At the GGA-PBEsol level, Pb_Sb in a sheet of SbSeO (substituted fraction x = 1/10) (remark: doubtful) shows a workfunction of 4.67 eV.
According to HSE, neutral Vac_Sr (site 2 of 2) in SrBiO3 (R3) (supercell size: 30 atoms) (remark: doubtful: the moment doesn't fit the electron count, so bands are partly filled on this k-mesh) has a calculated largest eigenvalue gap in the neighborhood of the Fermi level of 1.146 eV, a calculated highest occupied to lowest unoccupied eigenvalue gap of 0.000 eV, a total spin magnetic moment of the cell of 1 Bohr magnetons and a largest on-site spin moment of 0.145 Bohr magnetons.
According to r2SCAN+D3(BJ), Mg_Nb in 2H-NbSe2 (substituted fraction x = 1/8) has a density of states N(E) averaged over approximately E_F ± 0.4 eV of 0.572 states/eV per atom.
At the HISS level, Mo2ReSSe5 (Cm) shows a calculated bandgap of 0.00 eV.
At the GGA-PBEsol level, the (110) surface of Co3Pt4Cu (P4/mmm) (9.5 Å film) shows a net magnetization of 0.91 Bohr magnetons per atom.
At the DFT-LDA level, a neutral Ge-on-Sn antisite in SnGe11 (R3) (48-atom cell) shows a density of states N(E) averaged over approximately E_F ± 0.4 eV of 0.055 states/eV per atom.
At the HISS level, tetragonal SrWO4(101) (film 4.9 angstroms in thickness) shows an E_vac − E_CBM of 1.48 eV.
At the GGA-PBEsol level, Sb_Te (5-fold site) in CsRbTe3 (Cc) (substituted fraction x = 1/18) shows a substitutional energy of 0.56 eV.